DFT results

Formula	Space group	Case	Method	Result
Zr2NbTe7	I4/mmm	(112) surface	r2SCAN+rVV10	E_surf 0.77 J/m^2
orthorhombic Nb2CuZn3Ga2	#69	-	r2SCAN	computed bandgap 0.00 eV